Simulation summary

r2SCAN gives a neutral C interstitial in Zr6CN2 (P-31m) (supercell size: 27 atoms) a maximum host-atom displacement Δr_max of 0.112 Å.
r2SCAN predicts that ordered NiSi0.875Ge0.125 (R3) has a V/N of 11.3 Å3/atom.
PBEsol+DMFT predicts that the (11-20) surface of Cr2ZnC (R-3m) (5.6 Å film) has a computed bandgap energy of 0.00 eV.
r2SCAN gives a substitutional Sn impurity at the Ge site in Cu2GeS3 (Imm2) (1-in-5 replacement) an energy of substitution of -0.05 eV.